First-principles data

amorphous In-Zn-O with In:Zn = 1:3, O atom (bonded to 2 In and 2 Zn; to 3 In and 2 Zn without the defect; 3.99 Å from the defect) at interstitial H (charge +1; as a hydroxyl; nearest metals Zn at 2.4 Å, Zn at 2.4 Å, Zn at 2.4 Å, In at 2.5 Å and In at 2.7 Å); r2SCAN (remark: not checked against measurements; a learned potential made the glass; without the cell's charged background, about 0.2 eV higher per unit of positive charge; with the core hole its sign may differ); initial-state O 1s binding-energy shift (relative to its element's mean in the defect-free film) 0.24 eV; initial-state O 1s binding-energy shift (relative to the same atom without the defect) 0.09 eV
InGaZnO4 quenched into the amorphous state at 270 K ps⁻¹, O atom (bonded to 2 In and 2 Ga; to 1 In and 2 Ga without the defect; 3.32 Å from the defect) at interstitial H (charge -1; as a hydroxyl; nearest metals Ga at 2.6 Å, Zn at 2.6 Å, Ga at 2.7 Å, Zn at 2.7 Å and In at 3.0 Å); r2SCAN (remark: not checked against measurements; a learned potential made the glass; it may ionize in a larger cell; metals trap two of the electrons, and in HSE06 such forms are almost never as stable as charge +1; includes a lasting rearrangement of the glass; without the cell's charged background, about 0.2 eV higher per unit of positive charge; with the core hole its sign may differ); initial-state O 1s binding-energy shift (relative to its element's mean in the defect-free film) -0.04 eV; initial-state O 1s binding-energy shift (relative to the same atom without the defect) -0.72 eV
a-In2O3, O atom (bonded to 4 In; 3.23 Å from the defect) at an O vacancy (charge +2; the missing O was bonded to 3 In; nearest metals In at 2.5 Å, In at 2.9 Å, In at 3.2 Å, In at 3.6 Å and In at 3.8 Å); r2SCAN (remark: not checked against measurements; a learned potential made the glass; includes a lasting rearrangement of the glass; without the cell's charged background, about 0.2 eV higher per unit of positive charge; with the core hole its sign may differ); initial-state O 1s binding-energy shift (relative to its element's mean in the defect-free film) 0.56 eV; initial-state O 1s binding-energy shift (relative to the same atom without the defect) -0.02 eV
amorphous In-Ga-O with In:Ga = 2:1, O atom (bonded to 2 In and 1 Ga; 3.61 Å from the defect) at interstitial H (charge -1; as H on metal; nearest metals Ga at 1.8 Å, In at 1.8 Å, In at 2.9 Å, Ga at 3.0 Å and Ga at 3.3 Å); r2SCAN (remark: not checked against measurements; a learned potential made the glass; usually not the lowest form at this charge; without the cell's charged background, about 0.2 eV higher per unit of positive charge; with the core hole its sign may differ); initial-state O 1s binding-energy shift (relative to its element's mean in the defect-free film) -0.51 eV; initial-state O 1s binding-energy shift (relative to the same atom without the defect) 0.01 eV